According to optB88-vdW//rev-vdW-DF2, SiClF2* → SiClF* + F* on the Mo/Si-terminated (110) surface of tetragonal MoSi2 (remark: not checked against measurements) has a ΔEr (each adsorbed species calculated separately) of 0.67 eV.